Simulation summary

| formula | space group | theory | atomic volume [A^3/atom] |
|---|---|---|---|
| orthorhombic RbPbSb | Pnma, no. 62 | r2SCAN+rVV10 | 38.5 |
| RbSrPaO4 | I4mm | r²SCAN | 18.3 |